DFT results

[HSE06 (partly with r2SCAN force constants) + T-matrix and Boltzmann transport] 3C-SiC, substitutional Pd impurity at the Si site (PdSi), q = +2, no scattering by free electrons or holes (remark: the same calculation in r2SCAN missed its lab check on dopants that give free carriers; the defect's scattering is probably a little low; may not be converged in the phonon mesh; from a small supercell, whose images affect the defect strongly): defect density required to reduce the lattice thermal conductivity by 10% at 300 K = 1.8e+18 cm^-3, defect density required to reduce the lattice thermal conductivity by 50% at 300 K = 4.9e+19 cm^-3